According to harmonic transition-state theory on optB88-vdW//rev-vdW-DF2, the reaction Ta((CH3)3CN)(N(CH3)2)2(NH2)* → Ta((CH3)3CN)(N(CH3)2)2* + NH2* on N-terminated ε-TaN(10-11) (remark: the same calculation in rev-vdW-DF2 missed its lab check on barriers; the barrier may be far too high, as the path may not begin at the reactant's lowest pose) has a base-10 logarithm of the forward reaction rate constant in s⁻¹ at 200 °C of 4.3, a base-10 logarithm of the forward reaction rate constant in s⁻¹ at 300 °C of 6.0, a base-10 logarithm of the forward reaction rate constant in s⁻¹ at 400 °C of 7.1 and a log10 of the reverse rate constant in s⁻¹ at 300 °C, per site at unit coverages of -5.3.
According to harmonic transition-state theory on optB88-vdW//rev-vdW-DF2, the reaction CH2CH(CH2)O* → CH2CHCH2* + O* on Ir(100) (remark: the same calculation in rev-vdW-DF2 missed its lab check on barriers) has a base-10 logarithm of the forward reaction rate constant in s⁻¹ at 200 °C of 8.0, a base-10 logarithm of the forward reaction rate constant in s⁻¹ at 300 °C of 9.0, a base-10 logarithm of the forward reaction rate constant in s⁻¹ at 400 °C of 9.8 and a log10 of the reverse rate constant in s⁻¹ at 300 °C, per site at unit coverages of 5.4.
According to harmonic transition-state theory on rev-vdW-DF2, the surface reaction cyclo[CH2CH2CH2CH2CH2CH2CHCH](ads) → cyclo[CH2CH2CH2CHCH2CH2CHCH](ads) + H(ads) on Rh(100) (remark: this method missed its lab check on barriers) has a base-10 logarithm of the forward reaction rate constant in s⁻¹ at 200 °C of 7.3, a base-10 logarithm of the forward reaction rate constant in s⁻¹ at 300 °C of 8.1, a base-10 logarithm of the forward reaction rate constant in s⁻¹ at 400 °C of 8.8, a log10 of the reverse rate constant in s⁻¹ at 300 °C, per site at unit coverages of 7.5 and a log10 of the fraction of gas-phase collisions with the surface that lead to reaction at 300 °C of 0.0.
At the harmonic transition-state theory on r2SCAN+rVV10//rev-vdW-DF2 level, the reaction Al(CH3)2Cl* → Al(CH3)2* + Cl* on Al-terminated γ-TiAl(110) precovered with 8.8 CH3 per nm² (cell cross-section 1.37 nm^2) (remark: the same calculation in rev-vdW-DF2 missed its lab check on clean surfaces' barriers; the surface itself rearranges; the layer rearranges into a lower form than its reference; an adsorbed state may be short-lived; the layer has a lower arrangement that the search missed; the barrier may be too high, as the path starts above the reactants' lowest state; the saddle has no imaginary mode on a rigid slab; counts from the reactant's rearranged layer; the top may be too high, as its layer is in a higher form than the reactant's; the search may have missed a lower arrangement of the layer; may include a further rebuilding of the surface; the layer is metastable; the slab's lower magnetic state isn't used; may be too fast, as any rise to the separated fragments isn't counted) shows a base-10 logarithm of the forward reaction rate constant in s⁻¹ at 200 °C of -0.3, a base-10 logarithm of the forward reaction rate constant in s⁻¹ at 300 °C of 2.0 and a base-10 logarithm of the forward reaction rate constant in s⁻¹ at 400 °C of 3.6.
At the harmonic transition-state theory on optB88-vdW//rev-vdW-DF2 level, the reaction Ru(chd)(CO)3* → Ru(cyclo[CH2CHCHCHCHCH])(CO)3* + H* on Al-terminated RuAl(100) precovered with 1.9 CH3CH(CH2)CH3 per nm² (1.61 nm² cell, chd: 1,3-cyclohexadiene) (remark: the same calculation in rev-vdW-DF2 missed its lab check on clean surfaces' barriers; may be too fast, as any rise to the separated fragments isn't counted) shows a base-10 logarithm of the forward reaction rate constant in s⁻¹ at 200 °C of 2.4, a base-10 logarithm of the forward reaction rate constant in s⁻¹ at 300 °C of 4.4 and a base-10 logarithm of the forward reaction rate constant in s⁻¹ at 400 °C of 5.8.
According to harmonic transition-state theory on RPBE//rev-vdW-DF2, HCHO(ad) → HCO(ad) + H(ad) on Cp/Mo(110) (Cp precoverage 2.3 × 10¹⁴ cm⁻²) (cell cross-section 1.75 nm^2) has a base-10 logarithm of the forward reaction rate constant in s⁻¹ at 200 °C of 9.9, a base-10 logarithm of the forward reaction rate constant in s⁻¹ at 300 °C of 10.5, a base-10 logarithm of the forward reaction rate constant in s⁻¹ at 400 °C of 10.9 and a log10 of the reverse rate constant in s⁻¹ at 300 °C, per site at unit coverages of 6.9.
According to harmonic transition-state theory on rev-vdW-DF2, the reaction Ru(acac)2(CO)* → Ru(acac)(CO)* + acac* on Ru(10-15) (acac: acetylacetonate) (remark: this method missed its lab check on barriers; the barrier may be too low, as DFT didn't follow the whole path) has a base-10 logarithm of the forward reaction rate constant in s⁻¹ at 200 °C of 9.1, a base-10 logarithm of the forward reaction rate constant in s⁻¹ at 300 °C of 9.7, a base-10 logarithm of the forward reaction rate constant in s⁻¹ at 400 °C of 10.1 and a log10 of the reverse rate constant in s⁻¹ at 300 °C, per site at unit coverages of 2.1.
At the harmonic transition-state theory on r2SCAN+rVV10//rev-vdW-DF2 level, the reaction Hf(HN(CH3)2)(N(CH3)2)2CpN* → Hf(N(CH3)2)2CpN* + HN(CH3)2* on Hf/N-terminated HfN(100) (remark: the same calculation in rev-vdW-DF2 missed its lab check on barriers; the barrier may be far too high, as the path may not begin at the reactant's lowest pose) shows a base-10 logarithm of the forward reaction rate constant in s⁻¹ at 200 °C of 2.0, a base-10 logarithm of the forward reaction rate constant in s⁻¹ at 300 °C of 4.2, a base-10 logarithm of the forward reaction rate constant in s⁻¹ at 400 °C of 5.8 and a log10 of the reverse rate constant in s⁻¹ at 300 °C, per site at unit coverages of 0.8.
At the harmonic transition-state theory on RPBE//rev-vdW-DF2 level, hydrogen transfer to the surface (AlH(CH3)2* → Al(CH3)2* + H*) on Al-terminated Al3Ta(110) with an initial Al adatom density of 17.2 nm⁻² (cell cross-section 1.4 nm^2) shows a base-10 logarithm of the forward reaction rate constant in s⁻¹ at 200 °C of 7.4, a base-10 logarithm of the forward reaction rate constant in s⁻¹ at 300 °C of 8.3, a base-10 logarithm of the forward reaction rate constant in s⁻¹ at 400 °C of 8.9, a log10 of the reverse rate constant in s⁻¹ at 300 °C, per site at unit coverages of 9.7 and a log10 of the fraction of gas-phase collisions with the surface that lead to reaction at 300 °C of -4.2.
At the harmonic transition-state theory on RPBE//rev-vdW-DF2 level, CHCHCH(ads) → CHCHC(ads) + H(ads) on Al-terminated NiAl(100) shows a base-10 logarithm of the forward reaction rate constant in s⁻¹ at 200 °C of -7.4, a base-10 logarithm of the forward reaction rate constant in s⁻¹ at 300 °C of -3.8, a base-10 logarithm of the forward reaction rate constant in s⁻¹ at 400 °C of -1.3 and a log10 of the reverse rate constant in s⁻¹ at 300 °C, per site at unit coverages of 4.8.
At the harmonic transition-state theory on r2SCAN+rVV10//rev-vdW-DF2 level, the surface reaction SiH2I2_ad → SiH2I_ad + I_ad on Si-terminated MoSi2(112) (tetragonal phase) in the presence of 14.5 coadsorbed F per nm² (cell cross-section 1.24 nm^2) (remark: the same calculation in rev-vdW-DF2 missed its lab check on clean surfaces' barriers; the surface itself rearranges; an adsorbed state may be short-lived; the layer has a lower arrangement that the search missed; the layer rearranges into a higher form than its reference, and a lower one may exist; may include a further rebuilding of the surface; only an estimate, as no saddle converged) shows a base-10 logarithm of the forward reaction rate constant in s⁻¹ at 200 °C of -42.7, a base-10 logarithm of the forward reaction rate constant in s⁻¹ at 300 °C of -33.2 and a base-10 logarithm of the forward reaction rate constant in s⁻¹ at 400 °C of -26.5.
According to harmonic transition-state theory on rev-vdW-DF2, transfer of one H atom from adsorbed cyclo[CH2CH2CH2CH2CH] to the surface, giving cyclo[CH2CH2CH2CHCH]*, on the aluminum-terminated (10-11) facet of Ni2Al3 (remark: this method missed its lab check on barriers) has a base-10 logarithm of the forward reaction rate constant in s⁻¹ at 200 °C of 2.7, a base-10 logarithm of the forward reaction rate constant in s⁻¹ at 300 °C of 4.6, a base-10 logarithm of the forward reaction rate constant in s⁻¹ at 400 °C of 5.9 and a log10 of the reverse rate constant in s⁻¹ at 300 °C, per site at unit coverages of 1.6.